Computed values

Task: estimate the DD-RSH-CAM result for Cr on In's site in In3AlAs4 in P-43m (an ordered alloy) (remark: spin-orbit coupling matters here, and is left out; less sure for a partly filled d or f shell; this method missed its lab check).
Answer: (0/-) thermodynamic transition level above the valence band edge 0.27 eV and (0/-) thermodynamic transition level below the conduction band edge 0.88 eV

Q: What does DD-RSH-CAM give for Si-site Au in 4H-SiC in P6$_3$mc, no. 186 (site 2b, first coordination shell 4 × C, average site–C distance 1.89 Å) (remark: spin-orbit coupling matters here, and is left out; less sure for a partly filled d or f shell; a charge may not be stable)?
A: The (2+/+) thermodynamic transition level above the valence band edge is 0.18 eV and the (2+/+) thermodynamic transition level below the conduction band edge is 3.16 eV.